crystal	symmetry	theory	result
Sr6PdSb2	#189	r²SCAN+rVV10	Vzz at the Pd nucleus 7.51 ×10²¹ V/m²; asymmetry parameter of the electric field gradient at Pd 0.00; size of the Pd NMR quadrupolar coupling CQ 120 MHz; highest zero-field quadrupole resonance frequency of the Pd nuclei 35.9 MHz; Vzz at the Sb nucleus 0.07 ×10²¹ V/m²; asymmetry parameter of the electric field gradient at Sb 0.00
RbLiU2Se5	I4/mcm	r²SCAN+rVV10	⟨V_Bader⟩(Rb) 26.5 Å³; ⟨V_Bader⟩(Li) 3.7 Å³; ⟨V_Bader⟩(U) 20.1 Å³; ⟨V_Bader⟩(Se) 32.3 Å³
BaCu2F8	#2	DFT-r2SCAN	net magnetization 0.36 Bohr magnetons per atom
Y4PdSn8	#25	DFT-r2SCAN	plasma frequency ωp 3.79 eV; RMS Fermi velocity 6.61 ×10⁵ m/s; ρ0λ product 24.1 ×10⁻¹⁶ Ω m²; lowest plasma frequency ωp 2.16 eV; maximum plasma frequency 4.66 eV; product of bulk resistivity and mean free path (ρ0λ) along the optimal axis 16.5 ×10⁻¹⁶ Ω m²
Ba6La2Fe4O15	#9	r²SCAN+U shifted to the HSE06 gap	energy at which direct absorption first reaches 1 per micrometre 4.03 eV; theoretical absorption edge offset above Eg 0.16 eV; energy at which direct absorption first reaches 10 per micrometre 4.88 eV; optical absorption coefficient for vertical transitions at a wavelength of 589 nm 0.00 per μm; ideal solar cell efficiency for a 0.5 μm thick absorber with direct absorption only 0.0 %
TaNbFe4	#216	DFT-r2SCAN	⟨V_Bader⟩(Ta) 15.6 Å³; ⟨V_Bader⟩(Nb) 14.7 Å³; ⟨V_Bader⟩(Fe) 12.7 Å³
ZnPdO3	R-3	DFT-HSE06	theoretical VBM–CBM gap 2.77 eV
Y3NiSn7	#38	DFT-r2SCAN	average volume per atom 24.5 Å³ per atom
InGa5Al	P4/mmm	DFT-r2SCAN	⟨V_Bader⟩(In) 25.4 Å³; ⟨V_Bader⟩(Ga) 19.6 Å³; ⟨V_Bader⟩(Al) 13.2 Å³
Rb2TcH9	P-62m	DFT-r2SCAN	K/μ 2.36; P-wave velocity VP 3.07 km s⁻¹; shear sound velocity 1.60 km s⁻¹; average sound velocity 1.79 km s⁻¹; Debye temp. 223 K; minimal lattice thermal conductivity (k_min) 0.61 W/(m·K)
MgSO4	Pmn21	DFT-r2SCAN	shortest S–O distance 1.45 Å; shortest Mg–O distance 2.06 Å
SrAgAlSn2	I-4m2	DFT-r2SCAN	DOS at EF with SOC 0.29 per eV per atom
LaAsO3	#160	r²SCAN with spin–orbit coupling	spin splitting of the valence band 6 meV; energy separation of the spin-split conduction bands 0.00 meV; coefficient α of the linear-in-k spin splitting in the conduction band 0.05 eV Å
Ti5NiSb3	#193	DFT-r2SCAN	absolute value of the spin moment μS at the Ni site (SOC included) 0.19 μB
Y3Fe2Al3O12 garnet	-	r²SCAN+U	ΔEf -3.23 eV atom⁻¹
Na3U3SnS8	#166	DFT-r2SCAN	average volume per atom 25.0 Å³ per atom